Simulation summary

formula & space group & case & functional & result \\
\hline
InAl4As3Sb2 (010) surface & #44 & 8.4 Å film & HSE & ⟨dNN⟩ 2.527 Å; film thickness t from the outermost nuclear positions 7.128 Å; shortest interatomic distance d_min 2.422 Å \\
CaInAs & P4/nmm & (100) surface, 12.5 Å film & r²SCAN & ⟨dNN⟩ 2.678 Å; film thickness t from the outermost nuclear positions 10.74 Å; shortest interatomic distance d_min 2.524 Å \\
Mg2Zn3Se5 & I-4m2 & (100) surface, 6.1 Å film & HSE & ⟨dNN⟩ 2.454 Å; film thickness t from the outermost nuclear positions 4.372 Å; shortest interatomic distance d_min 2.407 Å \\
Fe2Pt2PdNi & Cm & (010) surface, 5.7 Å film & GGA-PBEsol & ⟨dNN⟩ 2.560 Å; film thickness t from the outermost nuclear positions 3.857 Å; shortest interatomic distance d_min 2.493 Å \\
YAlSi2 & P-3m1 & (10-11) surface, 13.5 Å film & r²SCAN & ⟨dNN⟩ 2.562 Å; film thickness t from the outermost nuclear positions 12.89 Å; shortest interatomic distance d_min 2.370 Å \\
intermetallic SrAu2Sn2 (100) surface & #11 & 9.5 Å film & r²SCAN & ⟨dNN⟩ 2.856 Å; film thickness t from the outermost nuclear positions 8.094 Å; shortest interatomic distance d_min 2.713 Å \\
TaNb2Al & P4/mmm & (110) surface, 4.8 Å film & r²SCAN & ⟨dNN⟩ 2.724 Å; film thickness t from the outermost nuclear positions 3.282 Å; shortest interatomic distance d_min 2.668 Å \\
ordered Hg0.5Zn0.5Te (100) surface & #33 & 3.8 Å film & HSE & ⟨dNN⟩ 2.640 Å; film thickness t from the outermost nuclear positions 2.108 Å; shortest interatomic distance d_min 2.596 Å \\
Fr2KYBr6 (francium potassium yttrium bromide) & #225 & (110) slab, 8.2 Å film & HSE & ⟨dNN⟩ 3.014 Å; film thickness t from the outermost nuclear positions 7.288 Å; shortest interatomic distance d_min 2.717 Å \\
Ga2AlBAs4 (11-20) surface & #160 & 7.7 Å film & HSE & ⟨dNN⟩ 2.288 Å; film thickness t from the outermost nuclear positions 6.615 Å; shortest interatomic distance d_min 2.030 Å \\
AuAg4 & I4/mmm & (110) surface, 4.1 Å film & r²SCAN & ⟨dNN⟩ 2.841 Å; film thickness t from the outermost nuclear positions 2.030 Å; shortest interatomic distance d_min 2.808 Å \\
KNaTl2O2 (potassium sodium thallium oxide) & #8 & (010) slab, 7.1 Å film & HSE & ⟨dNN⟩ 2.310 Å; film thickness t from the outermost nuclear positions 5.966 Å; shortest interatomic distance d_min 2.207 Å \\
SnGeTe3 & P-31m & sheet, 2 layers & r²SCAN+rVV10 & ⟨dNN⟩ 2.647 Å; vertical height h between the lowest and highest atoms 11.20 Å; average spacing between neighboring layers 7.209 Å \\
NaCrF6 (sodium chromium fluoride) & #225 & (001) slab, 4.1 Å film & r²SCAN & ⟨dNN⟩ 1.821 Å; film thickness t from the outermost nuclear positions 3.440 Å; shortest interatomic distance d_min 1.720 Å \\
La2NBi (100) surface & #129 & 11.9 Å film & r²SCAN & ⟨dNN⟩ 2.571 Å; film thickness t from the outermost nuclear positions 9.879 Å; shortest interatomic distance d_min 2.174 Å \\
Ga2Te5 (gallium telluride) & #12 & two-dimensional structure, 2 layers & HSE06+D3 & ⟨dNN⟩ 2.657 Å; vertical height h between the lowest and highest atoms 10.84 Å; average spacing between neighboring layers 6.819 Å \\